Simulation summary

Na at the Σ5 (310)[001] symmetric tilt grain boundary in bcc Mo, substituting for Mo 2.1 Å from the boundary plane, one solute atom per 0.78 nm² by r²SCAN (remark: this method missed its lab check) -> segregation energy relative to a substitutional site in bulk Mo (negative = favorable segregation) -0.30 eV